At the PBEsol level, GeNiSiTi (space group Pmn2₁, no. 31) shows a density of states within about 0.2 eV of the Fermi energy of 0.329 states/eV per atom.